First-principles data

formula; symmetry; case; functional; remark; result; lab value
Sc₃LiS₄; R3̄m; -; r2SCAN+rVV10; -; bulk modulus 78 GPa; -
ZnSc₃B₄; Pmmm; -; a learned potential, on a structure that the potential relaxed and DFT didn't; -; "volume of the MLFF-optimized structure without DFT optimization 12.02 A^3/atom; MLIP formation energy (MLIP-relaxed structure, no DFT relaxation) -0.676 eV/atom; MLP-predicted formation energy with respect to competing phases for a structure relaxed by the MLP only, without DFT 82 meV per atom"; -
Mg₃CuO₄; I4/mmm; temperature: 300; Boltzmann equation in PET-MAD, on a structure that the potential relaxed and DFT didn't; -; "average κL at 300 K (MLIP, BTE) 18.67 W/(m K); highest principal lattice thermal conductivity at 300 K from the Peierls–Boltzmann equation with a machine-learned force field 20.09 W/(m K); lattice contribution to the thermal conductivity at 300 K, minimized over direction (Boltzmann equation, ML interatomic potential) 15.83 W/(m K); ratio of maximum to minimum directional lattice thermal conductivity at 300 K from the Boltzmann transport equation with a machine learning interatomic potential 1.27; mean phonon thermal conductivity κph at 300 K for isotopically pure material (Boltzmann transport, machine-learned force field) 19.10 W/(m K); mean frequency-normalised phonon linewidth at 300 K from MLIP-based Boltzmann transport 2.20 %"; -
MgAl4Te7; C2; -; HSEsol, of the electrons alone, at long wavelengths; -; "Δn 0.045; RI 2.609"; -
Al₅Au₃Sc₂; Cmc2₁; element: Al; r2SCAN, harmonic; -; one-dimensional root-mean-square displacement of aluminum at 298 K from r2SCAN 0.087 Å; -
TaTiLuO₆; Pna2₁; -; r2SCAN with the gap of HSE06, with independent particles; -; "film k at 193 nm 0.93; refractive index n of the film at 193 nm 2.45"; -
NiCoP₄; P2/m; -; DFT (r2SCAN); -; magnetization M 0.00 μB per atom; -
Cd₆PbO₈; Fm3̄m; -; hybrid DFT (HSE06); -; magnetization M 0.00 μB per atom; -
AuAg₂Ge₂Si₃P₆; Cm; (241̄) slab; DFT (r2SCAN); may be polar; surface energy γ 1.02 J/m²; -
Si₂Te₃; P3̄1m; -; r2SCAN+D4; -; formation energy per atom 0.00 eV/atom; Si2Te3 (P-31c): formation enthalpy = -18.3 kcal/mol (mass spectrometry of vapour)
Mg₄CuAg₂Li₅Ge₄Te₁₆; P4̄; -; DFT (r2SCAN); -; "volumetric mass density 4.55 g/cm3; formation energy with respect to competing phases 12 meV per atom; atomisation energy per atom 2.96 eV/atom"; -
AuGeSiP₃; Cc; -; r2SCAN+rVV10; -; bulk modulus 96 GPa; -
Ti₂PoO₆; C2/c; (310) slab; DFT (r2SCAN); -; surface energy γ 0.69 J/m²; -
Co2Pt; I4/mmm; -; DFT (r2SCAN); -; average volume per atom 12.7 A^3/atom; -
HBO; Pmmn; -; HSE06+D3; -; "theoretical Eg^dir 7.06 eV; volumetric mass density 1.48 g/cm3; formation energy with respect to competing phases 87 meV per atom"; -
AuSr₂Si₃; Fddd; -; DFT (r2SCAN); -; "volumetric mass density 5.36 g/cm3; formation energy with respect to competing phases -59 meV per atom; atomisation energy per atom 4.19 eV/atom; Fermi-level density of states 0.18 per eV per atom"; -
NaScZr4Co4Bi4Te2; P3m1; -; DFT (r2SCAN); -; formation energy per atom -0.64 eV/atom; -
skutterudite Ge₃Ir₂S₃; -; -; r2SCAN+rVV10; -; "shear modulus of elasticity 88 GPa; E-modulus 219 GPa"; -
PtSi₂; Pa3̄; -; DFT (r2SCAN); -; magnetization M 0.00 μB per atom; -
Hg₂Pd₅Ti; P4/mmm; -; DFT-PBEsol; -; average volume per atom 15.7 A^3/atom; -
V₃B₂; P4/mbm; -; DFT (r2SCAN); -; "shear modulus of elasticity 214 GPa; E-modulus 509 GPa"; -
Ba4Pt; Cmmm; -; r2SCAN+rVV10; the magnetic order is undecided; magnetization M 0.08 μB per atom; -
pyrochlore-type Sc₂Si₂O₇; -; gap: G0W0; the Bethe-Salpeter equation (on r2SCAN's bands, from G0W0's gap); -; theoretical E_opt (lowest bright exciton, QP gap from G0W0) 6.03 eV; -
GaZnCu₂Si₂P₃S₃; P3₁; carriers: electrons; hybrid DFT (HSE06); -; "smallest vertical energy difference, up to 5 eV, between the electron band and the next band near the conduction band edge in HSE06 0.01 eV; HSE06-calculated limited DOS effective mass of electrons 1.95 m_e"; -
GeO₂; C2/c; -; DFT (r2SCAN); -; theoretical Eg^dir 4.09 eV; GeO2 (rutile, P42/mnm): band gap = 4.68 eV
UKS₃; Pnma; -; DFT (r2SCAN); -; "largest site-resolved magnetic moment 1.15 Bohr magnetons; net magnetization 0.00 T; energy gain of the FM state over the most stable alternative spin configuration -4 meV per magnetic atom"; -
Ti5Ge3; P63/mcm; spin-orbit: if heavy; DFT (r2SCAN); -; "phonon-limited resistivity at 300 K along the most conductive direction (r2SCAN, with any spin-orbit correction) 36.66 μΩ cm; ratio of worst-direction to best-direction resistivity in r2SCAN, after any SOC correction 2.09; phonon-limited resistivity at 77 K from the Ziman formula (r2SCAN, including any spin-orbit correction) 6.81 μΩ cm; r2SCAN phonon-limited temperature coefficient of resistivity α at 300 K with any correction for spin-orbit coupling 0.381 % per K; electron Drude lifetime τD at T = 300 K from r2SCAN, with spin–orbit correction if any 15.4 fs; unscreened plasma frequency (r2SCAN, spin-orbit corrected where applicable) 2.38 eV"; -
GaAl4; I4/m; -; DFT (r2SCAN); -; "volumetric mass density 3.67 g/cm3; formation energy with respect to competing phases 46 meV per atom; atomisation energy per atom 3.40 eV/atom; Fermi-level density of states 0.36 per eV per atom"; -
BeGa2GeN4; Pmn21; temperature: 300; DFT (r2SCAN); -; "lattice contribution to the thermal conductivity at 300 K, maximized over direction (Boltzmann equation, r2SCAN functional) 70.60 W/(m K); isotopically pure average lattice thermal conductivity at 300 K (r2SCAN, BTE) 75.40 W/(m K); τ_4ph⁻¹/τ_tot⁻¹ for heat-carrying modes (r2SCAN-BTE, T = 300 K) 1.8 %; phonon mean free path at 50% cumulative lattice thermal conductivity at 300 K (BTE, r2SCAN) 261.8 nm; κL along a at 300 K (BTE, r2SCAN) 61.26 W/(m K); lattice contribution to the thermal conductivity along b at 300 K (Boltzmann transport, r2SCAN meta-GGA) 69.42 W/(m K)"; -
Be₂La₄SrBaO₁₀; P2₁; -; r2SCAN, at 300 K with vibrations; -; vibrationally corrected r²SCAN volume at 300 K 13.85 A^3/atom; -
pyrochlore Ti₂Lu₂O₇; -; (111) slab; DFT (r2SCAN); -; surface energy γ 1.20 J/m²; -
Cd₃Ti₇C₄; R3̄m; -; DFT (r2SCAN); -; magnetization M 0.00 μB per atom; -